Computed values

Within r²SCAN, silver trifluoride (AgF3) in R-3c is found to have an average volume per atom of 15.2 A^3/atom.
Within HSE06, K3Lu(O2)3 in P-62m is found to have an average volume per atom of 19.4 A^3/atom.
VSBr in Pmmn was studied in r²SCAN, where its average volume per atom equals 23.7 A^3/atom.
Within r2SCAN+rVV10, Rb2AgAuI6 in C2/m is found to have an average volume per atom of 39.1 A^3/atom.
La2MnI in Fd-3m was studied in PBE, where its average volume per atom equals 32.6 A^3/atom.
Within r²SCAN, NaNiGe in I-42m is found to have an average volume per atom of 17.2 A^3/atom.
Within PBE, Ba4LaBiSe4 in P4/nmm is found to have an average volume per atom of 36.9 A^3/atom.
Mg6O6S in P2 was studied in r2SCAN+rVV10, where its average volume per atom equals 10.6 A^3/atom.